First-principles data

We ran TASK on an O vacancy near the interface of SiO2 on Si3N4 (0.2 Å into the amorphous Si3N4 from interface 1) (remark: one site in one model; one charge is only metastable; the glass itself may hold the carrier; the defect moves or rebonds away from this site; the same calculation in HSE06 missed its lab check) and found that its E(+2/+1) − E_V, with E_V of amorphous Si3N4 is -0.16 eV and its E(+2/0) − E_V, with E_V of amorphous Si3N4 is -0.64 eV.